First-principles data

According to r2SCAN on HSE06 geometries, Hf on Al's site next to Zn on Al's site in wurtzite AlN (P63mc) (charge +1, spin 1/2, about Cs symmetry, nucleus: N with 3 Al at 1.85 to 1.88 Å and 1 Zn at 1.96 Å, 3.31 Å from the atom with the most spin, mean of 2 alike) has an e²Qq/h (¹⁴N) of 1.13 MHz and a net unpaired spin inside the atomic Voronoi polyhedron of 0.065 electrons. At the r2SCAN on HSE06 geometries level, a Be(B)-H(i) pair in c-boron nitride (charge -1, spin 1/2, about C3v symmetry, nucleus: N with 3 B at 1.52 Å and 1 Be at 1.64 Å, 3.13 Å from the atom with the most spin) (remark: this charge is never the stable one) shows an e²Qq/h (¹⁴N) of -2.12 MHz and a net unpaired spin inside the atomic Voronoi polyhedron of 0.010 electrons.